DFT results

(010)-oriented CuAlSeS surface (Pna21, No. 33) | r2SCAN | surface energy 0.5 J m-2